Q: What does vdW-DF-cx give for intermetallic TiPdAu (space group Cmme, no. 67) (2/2 superlattice)?
A: The electronic density of states near the Fermi level (within about 0.4 eV) is 0.520 states/eV per atom.

Task: estimate the DFT (PBEsol) result for Mn5Fe (space group Cmmm) (remark: doubtful).
Answer: electronic density of states near the Fermi level (within about 0.4 eV) 1.201 states/eV per atom, spin polarization P close to the Fermi level -5.01 %, Voigt–Reuss–Hill shear modulus 127.2 GPa, E_Hill 314.7 GPa, highest Γ-point phonon frequency of the simulation cell 301.5 cm-1 and highest spin magnetic moment among all atomic sites 1.507 μB

Q: What does AM05 give for intermetallic CsKTl2Pb2 (space group P4mm, no. 99)?
A: The electronic density of states near the Fermi level (within about 0.4 eV) is 0.403 states/eV per atom.

Q: What does DFT (PBEsol) give for C2 Mg2 Mo2 Ti1 Zr1 (space group P3m1, no. 156) (2/2 superlattice)?
A: The electronic density of states near the Fermi level (within about 0.4 eV) is 0.690 states/eV per atom.